Calculated properties

| compound | case | theory | remark | average electron velocity over the first 50 nm at 20 kV/cm [10⁷ cm/s] | Monte Carlo electron mobility along the field [cm²/Vs] |
|---|---|---|---|---|---|
| beta-Ga2O3 | bands: hse06, direction: fastest, kelvin: 300, field: 20, length: 50, mass: 0.4, deformation: 0.66 | ensemble Monte Carlo (on r2SCAN's valleys corrected by HSE06, with an input set by hand) | with an input chosen by hand | 0.23 | 140 |